Computed values

AlN, v_{N}-Hf_{Al} associate, charge +1, spin 1/2, about Cs symmetry, nucleus: N with 4 Al at 1.86 to 1.91 Å, 4.23 Å from the atom with the most spin, mean of 2 alike; PBEsol on HSE06 geometries; isotropic part of the nitrogen-14 hyperfine tensor: 2.48 MHz; ¹⁴N anisotropic hyperfine constant b (A∥ = a + 2b): 0.50 MHz; ¹⁴N nuclear quadrupole coupling constant: 0.27 MHz; spin density integrated over the atom's Voronoi cell: 0.010 electrons